Sc₂AsSe in R3̄m by the RPA on formation and cohesion (on r2SCAN's orbitals) -> cohesive energy E_coh from ACFDT-RPA 4.93 eV per atom
Ta₂ZrN₄ in Cmcm by the RPA on formation and cohesion (on r2SCAN's orbitals) -> cohesive energy E_coh from ACFDT-RPA 7.18 eV per atom